[DFT (LDA)] AuIn4 (Ccce), +2% biaxial strain in the (010) plane, other dimensions held: density of states within about 0.2 eV of the Fermi level = 0.405 states/eV per atom
[DFT-PBE] Zr2TiPdSi4 (Pm), -1.2% biaxial strain in the (010) plane: density of states within about 0.2 eV of the Fermi level = 0.505 states/eV per atom
[DFT-PBE] face-centered cubic Pd: density of states within about 0.2 eV of the Fermi level = 2.231 states/eV per atom, mean Fermi velocity = 2.781 10⁵ m/s, shear modulus (Hill average) = 43.61 GPa, Young's modulus (Hill average) = 120.4 GPa, energy relative to the hcp structure = -36.37 meV/atom, Poisson's ratio (Hill average) = 0.381 [observed: shear modulus 48.1 GPa (293 K), Young's modulus 113 GPa (polycrystal, 291 K, cast, static or longitudinal vibrations), Poisson's ratio 0.39 (296 K, annealed)]
[RPBE] Ta2MoVC4 (tantalum molybdenum vanadium carbide) (C2/m, monoclinic), (001) biaxial strain, ε = -1%: density of states within about 0.2 eV of the Fermi level = 0.366 states/eV per atom